Simulation summary

Q: What does ωB97M-V without VV10//ωB97X-D3(BJ) give for gaseous Nb(NEt2)2 (name: bis(diethylamido)niobium)?
A: The net dipole moment is 0.26 D.

Q: What does RPBE//rev-vdW-DF2 give for Al(CH3)2F(ads) → Al(CH3)2(ads) + F(ads) on the Rh(111) surface (remark: this method puts whole depositions too far uphill)?
A: The ΔE_rxn (species adsorbed separately) is 1.26 eV.

Task: estimate the ωB97M-V//ωB97X-D3(BJ) result for the unimolecular decomposition InHF2⁻ → F + InHF⁻ in vacuum (remark: not checked against measurements).
Answer: 0 K dissociation energy 4.29 eV

Task: estimate the DFT-r2SCAN result for niobium on an aluminum site at an antiphase domain boundary lying on (112) in RuAl (Pm-3m, no. 221) (with a shift of 1/2[11-1], after sliding sideways from the ideal structure) (remark: not checked against measurements; may be too low, as whole planes slid).
Answer: ΔE_seg (site adjacent to the fault plane, nearest position, negative = segregation favored) 0.279 eV and segregation energy at the lowest-energy site near the fault (negative = bound) 0.249 eV

Q: What does ωB97M-V//ωB97X-D3(BJ) give for gaseous Rh(CO)(NMe3) (name: carbonyl(trimethylamine)rhodium) (remark: not checked against measurements; a ground state's spin is unsure)?
A: The IP_ad is 6.49 eV.

Task: estimate the r2SCAN + Boltzmann transport with a constant mean free path result for BaAl2 (Fd-3m, no. 227) (r2SCAN structure) (remark: this method missed its lab check; the mean Hall coefficient's sign depends on the scattering that is assumed).
Answer: 295 K ordinary Hall coeff. (low field, − for electrons, + for holes) 4.09 ×10⁻¹⁰ m³/C

Q: What does r2SCAN+rVV10 give for an unsupported 8-cation-layer (011) slab cleaved from ferroelectric o-HfO2 (Pca21) (polar axis c, with 2 × (F⁻ added on the positive face and O replaced by F on the negative face) per 37 Å² cell) (remark: not checked against measurements; it may have no barrier to the lower form; only metastable; the k-mesh can miss a band edge)?
A: The ionisation energy of the positively polarised face is 6.26 eV, the ionisation energy at the polarisation's negative face is 5.90 eV, the electron affinity (positive polarization face) is 2.01 eV, the χ (P⁻ surface) is 1.65 eV and the computed band gap (counting any surface states) is 4.2 eV.

Task: estimate the DFT-HSE06 result for a V_Si center in sinoite (Si2N2O) (charge -1, spin 1/2, about C1 symmetry, nucleus: Si with 1 O at 1.63 Å and 3 N at 1.71 to 1.74 Å, 1.71 Å from the atom with the most spin, the higher in isotropic coupling's size of 2 such) (remark: this charge is never the stable one; the isotropic part lacks core polarization).
Answer: smallest-magnitude principal value of the ²⁹Si hyperfine tensor 29.5 MHz, middle principal silicon-29 HFC value by magnitude 31.8 MHz and ²⁹Si A-tensor eigenvalue of greatest magnitude 32.1 MHz

Q: What does rev-vdW-DF2 give for cleavage of hydrogen from surface-bound CH3C(CH2)CH3, with CH3C(CH2)CH2 and H both staying adsorbed, on Mo3Si(110) terminated by silicon?
A: The transition-state C–H bond length for the bond being broken is 1.67 Å, the ν_imag of the transition state (magnitude, slab frozen) is 507 1/cm, the net Bader charge of the adsorbate at the transition state is -0.53 e and the ZPE(TS) − ZPE(reactant state) is -0.19 eV.

Q: What does vdW-DF2 give for SiH4 adsorbed on bare Pd(111) (coverage 0.95 per nm², reacted: split into SiH (on Pd) and 3 × H (on Pd), 3 Si-H bonds opened) (remark: the same calculation in r2SCAN+rVV10 missed its lab check)?
A: The adsorption energy with surface reaction, referenced to the gas-phase molecule (exothermic negative) is -1.73 eV.

Task: estimate the ωB97M-V//ωB97X-D3(BJ) result for the gas-phase ion-pair formation e⁻ + MnCp(OH) → MnCp⁺ + OH⁻ + e⁻ (remark: not checked against measurements).
Answer: thermochemical onset at 0 K 9.16 eV

Task: estimate the CCSD(T)//PBE0-D3(BJ) result for the gas-phase reaction SiHMe(OEt)2 → Si(OEt)2 + CH4.
Answer: reaction enthalpy at 298 K 129.0 kJ/mol

Task: estimate the DFT-r2SCAN result for o-HfO2:Zr (Pca2₁, 50% of cations) with the dopants filling successive neighbouring cation planes stacked along [010] (stress-free, Hf16Zr16O64 cell).
Answer: mean strain-clamped static permittivity, electronic plus ionic 23.7, ε_aa(0) at fixed strain, a being the long axis 20.5, constant-strain static dielectric constant, b-axis component 25.8 and ε_33^S (static, polar axis c) 24.7

Task: estimate the HSE06 on r2SCAN geometries result for a Ga atom (bonded to 4 O; 2.38 Å from the defect) at interstitial H (charge +1; as a hydroxyl; nearest metals Ga at 2.4 Å, Ga at 2.4 Å, Zn at 2.4 Å, Ga at 2.7 Å and Zn at 2.8 Å) in a-In–Ga–Zn–O with cation ratio In:Ga:Zn = 1:2:1 (remark: such values missed their lab check; a learned potential made the glass).
Answer: ⁷¹Ga quadrupole coupling constant (C_Q) 20.5 MHz

Task: estimate the DFT-r2SCAN result for an O atom (bonded to 2 Ga and 1 Zn; 3.99 Å from the defect) at interstitial H (charge -1; as a hydroxyl; nearest metals Zn at 2.6 Å, In at 2.6 Å, In at 2.7 Å, Ga at 3.0 Å and Ga at 3.1 Å) in a-In–Ga–Zn–O with cation ratio In:Ga:Zn = 1:3:2 (remark: not checked against measurements; a learned potential made the glass; metals trap two of the electrons, and in HSE06 such forms are almost never as stable as charge +1; without the cell's charged background, about 0.2 eV higher per unit of positive charge; with the core hole its sign may differ).
Answer: initial-state chemical shift of the O 1s binding energy from its mean in the defect-free film 0.08 eV and initial-state contribution to the O 1s binding energy shift, referenced to the same atom with no defect present -0.04 eV

Task: estimate the DFT-r2SCAN result for an O atom (neighbours Ga at 1.94 Å (which has 5 O), Zn at 2.04 Å (4 O), Zn at 2.13 Å (4 O), In at 2.16 Å (4 O); 2.65 Å from the defect) at an O vacancy (charge 0; the missing O was bonded to 3 In and 1 Zn; nearest metals In at 1.8 Å, In at 2.0 Å, Zn at 2.1 Å, In at 2.6 Å and Ga at 3.3 Å) in a-In–Ga–Zn–O with cation ratio In:Ga:Zn = 2:1:1 (remark: not checked against measurements; a learned potential made the glass; with the core hole its sign may differ).
Answer: initial-state chemical shift of the O 1s binding energy from its mean in the defect-free film 0.53 eV and initial-state contribution to the O 1s binding energy shift, referenced to the same atom with no defect present 0.55 eV

Task: estimate the transition-state theory on optB88-vdW//r2SCAN+rVV10 result for the reaction [C4H9O3P]H* + RuCp2 → [C4H9O3P]Ru(C5H5)* + CpH (RuCp2 = bis(cyclopentadienyl)ruthenium) at a full inhibitor layer of butylphosphonic acid (bound by BuPO3H2 → PC4H10O3* + ½ H2; 5.6 per nm²), less one molecule per cell, on clean (100) surface of TiN (1.78 nm² cell, gas at 10 Pa) (remark: not checked against measurements; with estimated vibrations).
Answer: Arrhenius activation energy referenced to the adsorbed state at 250 °C 2.69 eV, decadic logarithm of the rate coefficient in s⁻¹ for reaction out of the adsorbed state at 250 °C -13.2, base-10 logarithm of the reverse rate coefficient in s⁻¹ at 250 °C 12.4 and log10 of the reaction probability at 250 °C -22.5

Task: estimate the DFT-r2SCAN result for an O atom (of a hydroxyl; neighbours In at 2.17 Å (which has 6 O), In at 2.37 Å (6 O), In at 2.45 Å (5 O); H at 0.976 Å; 0.98 Å from the defect) at an O vacancy holding two H (charge +2; as one H on metal and a hydroxyl; the missing O was bonded to 4 In; nearest metals In at 2.0 Å, In at 2.3 Å, In at 2.4 Å, In at 3.0 Å and In at 3.7 Å) in amorphous In2O3 (remark: such values missed their lab check; a learned potential made the glass).
Answer: ¹⁷O C_Q -5.39 MHz and EFG asymmetry parameter η 0.31

Q: What does PBEsol ΔSCF on r2SCAN+rVV10 geometries give for a C atom (bonded to 2 H and C, and to Ga of the surface) of intact adsorbed (3-dimethylaminopropyl)dimethylindium on InGaZnO4 (amorphous, bare surface) (coverage 0.86 per nm²) (remark: not checked against measurements; one small patch, and a learned potential made the glass; partly dissociated, with a bond stretched by over 18%; at best metastable, as a reacted form is lower)?
A: The core-level C 1s binding-energy shift (relative to C bonded to 2 H, C and In in gaseous InMe2(dmp)) is 0.40 eV.

Task: estimate the DFT-r2SCAN result for an O atom (neighbours Ga at 1.94 Å (which has 4 O), Ga at 1.98 Å (3 O), In at 2.23 Å (6 O), In at 2.41 Å (5 O); 1.71 Å from the defect) at an O vacancy (charge 0; the missing O was bonded to 1 In and 2 Ga; nearest metals Ga at 1.4 Å, In at 1.9 Å, Ga at 2.0 Å, In at 3.5 Å and In at 3.6 Å) in a-In–Ga–Zn–O with cation ratio In:Ga:Zn = 4:1:1 (remark: such values missed their lab check; a learned potential made the glass).
Answer: ¹⁷O C_Q 2.79 MHz and EFG asymmetry parameter η 0.45

Task: estimate the DFT-HSE06 result for F on O's site next to interstitial H in alpha-quartz SiO2 (P3221) (charge +1, spin 1/2, about C1 symmetry, nucleus: O with 2 Si at 1.59 to 1.64 Å, 2.34 Å from the atom with the most spin) (remark: this charge is never the stable one).
Answer: PAW-sphere p spin population of the atom 0.046 electrons

Q: What does r2SCAN + harmonic transition-state theory give for Al2O3/GaN(0001) interface with a nearby nitrogen vacancy (0.9 Å into the GaN from interface 2, the N face, (000-1), of GaN against Al2O3, total charge +2, reaction: H in the N vacancy → the vacancy + H on a nearby anion) (remark: one path at one site in one model; only H's modes are counted; no tunnelling; not checked against measurements)?
A: The forward kinetic isotope effect, k_H/k_D, at 125 °C is 1.3 and the forward kinetic isotope effect, k_H/k_D, at 400 °C is 1.4.

Q: What does LAK with a full core hole on r2SCAN geometries give for an O atom (neighbours Zn at 1.97 Å (which has 4 O), Zn at 2.00 Å (4 O), Zn at 2.02 Å (5 O), In at 2.11 Å (6 O)) in amorphous In-Zn mixed oxide with a molar In-to-Zn ratio of 1:3 (defect-free, quenched sample 1, 1 eV broadening, energy scale calibrated to ZnO's measured peak) (remark: not checked against measurements; a learned potential made the glass)?
A: The X-ray absorption cross-section σ at O K-edge peak 1 of 3 is 0.98 Mb, the peak absorption cross section at the oxygen K edge (2nd peak out of 3) is 0.78 Mb and the O K-edge absorption cross section at the 3rd of 3 peaks is 0.47 Mb.

Q: What does PBEsol ΔSCF on r2SCAN+rVV10 geometries give for a surface F atom (bonded to 2 Sn; 0.8 Å below the surface's top heavy atom; one of 6 alike) of SnO2(110) (rutile, fluorinated, 4.7 terminal F nm⁻² + 4.7 bridging F nm⁻²) (remark: its lab check passed, but had no case like this)?
A: The vacuum-referenced F 1s core-level binding energy calibrated against one experimental peak is 693.17 eV.

Task: estimate the rev-vdW-DF2 result for a 5-atom Cu cluster on fluorinated α-Al2O3(0001), with 15.3 bridging F per nm² (unreacted with the surface) (remark: the same calculation in r2SCAN+rVV10 missed its lab check).
Answer: energy of the heaped or upright form less the flat-lying form 0.18 eV

Q: What does PBEsol on r2SCAN+rVV10 geometries give for a β-Ga2O3(100) slab in vacuum (6 cation layers, bulk space group C2/m) (indexed on a 12.2 × 3.0 × 5.8 Å cell, 2×1 cell, with 1 × (O replaced by 2 F) on each face per 35 Å² cell) (remark: not checked against measurements)?
A: The surface energy per unit area (mean of both faces, relative to the crystal and free HF and H2O at 0 K) is 0.4 J m-2, the energy relative to the bulk β (C2/m) phase and free HF and H2O at 0 K is 79.1 meV per cation, the reaction energy relative to the bare film per O replaced by 2 F, consuming HF and releasing H2O (negative if favorable) is -0.352 eV and the magnitude of the vacuum potential step across the slab is 0.00 eV.

Q: What does ωB97X-D3(BJ) give for the reactant complex of the gas-phase reaction Hf(N(CH3)2)3Cp + Si(OH)(NH2)3 → Hf(OSi(NH2)3)(N(CH3)2)3 + CpH (singlet; second reactant: a molecular model of a silanol on nitride; surface modeled: silicon nitride)?
A: The length of the Hf–C bond that is cleaved in the reaction is 2.50 Å, the Mayer bond order of the Hf–C bond broken in the reaction is 1.71, the length of the H–O bond that is cleaved in the reaction is 0.98 Å, the Mayer bond order of the H–O bond broken in the reaction is 0.85, the separation of the hafnium and oxygen atoms between which the reaction forms a bond is 3.43 Å and the MBO of the Hf–O bond that forms in the reaction is 0.13.

Q: What does RPBE//rev-vdW-DF2 give for AlBr2Cl on the Al-terminated (110) surface of Al3Ti (remark: the same calculation in rev-vdW-DF2 missed its lab check)?
A: The E_ads (negative if bound) is -1.26 eV and the formation energy w.r.t. Al(s) + HBr(g) + HCl(g) + H2(g) is -4.16 eV.

Q: What does rev-vdW-DF2//r2SCAN+rVV10 give for (1,3-cyclohexadiene)(p-cymene)ruthenium adsorbed on amorphous WO3 with 4.1 OH per nm² (a model of tungsten's native oxide) (1.46 nm² cell) (remark: not checked against measurements; an electron probably moves on adsorption; one patch of a glass that a learned potential made; the adsorbed molecule is an ion)?
A: The molecular adsorption energy (negative if bound) is -1.02 eV.

Q: What does LC-ωPBE-D3(BJ)/SMD//B3LYP-D4 give for the aqueous oxidation of the Si-H bond of SiH-H on an edge of a ten-atom cage cut from silicon and capped with H, as on a (100) face (a cluster model of silicon) by HO2⁻ (3 further explicit waters, etchant at 1 mol/L, multistep oxidation) (remark: this method missed its lab check)?
A: The Gibbs energy change ΔG for forming the prereaction complex from the separated reactants at 25 °C is 31.5 kJ/mol, the G_rel of the 1st TS (forming Si–O bond, 25 °C, zero at separated reactants) is 40.7 kJ/mol, the ΔG_IM relative to the sum of the isolated reactants (adduct intermediate, T = 25 °C) is 27.8 kJ/mol, the relative Gibbs energy of TS2 at 25 °C (forming H-O, breaking Si-H and O-O, transferring H, separated reactants = 0) is 100.2 kJ/mol and the relative free energy of the product complex (PC) at 25 °C, with the sum of the isolated reactants set to zero is -409.8 kJ/mol.

Q: What does a collision-limit estimate on r2SCAN-D4//PBE0-D3(BJ) with Lindemann falloff give for the gas-phase reaction SiH(CH3)3 → SiH(CH3)2 + CH3 (remark: not checked against measurements)?
A: The lg(k_upper / s⁻¹) at 300 °C, 100 Pa of N2 is -13.2.

Q: What does harmonic transition-state theory on r2SCAN+rVV10//rev-vdW-DF2 give for the reaction CHNH* → HCN* + H* on Al/Sc-terminated Al3Sc(111) (remark: the same calculation in rev-vdW-DF2 missed its lab check on barriers)?
A: The log₁₀ of the forward rate constant k_f (s⁻¹) at 200 °C is 1.3, the log₁₀ of the forward rate constant k_f (s⁻¹) at 300 °C is 3.4, the log₁₀ of the forward rate constant k_f (s⁻¹) at 400 °C is 4.9 and the log10 of the reverse rate constant in s⁻¹ at 300 °C, per site at unit coverages is 2.8.